DFT results

We ran DFT-HSE06 on near-interface oxygen vacancy in a-La₂O₃/a-SiO₂ (distance to interface 2 = 4.9 Å, in a-La₂O₃, La coordination number 4) (remark: one site in one model; the glass itself may hold the carrier; the defect moves or rebonds away from this site; a lower structure may be missing; this method missed its lab check) and found that its thermodynamic charge-state transition energy (+2/+1) measured from the valence band top of amorphous La₂O₃ is 3.95 eV, its conduction band minimum of amorphous La₂O₃ minus the (+2/+1) charge transition level is 0.77 eV, its thermodynamic charge-state transition energy (+2/+1) measured from the valence band top of amorphous SiO₂ is 6.03 eV and its conduction band minimum of amorphous SiO₂ minus the (+2/+1) charge transition level is 1.44 eV.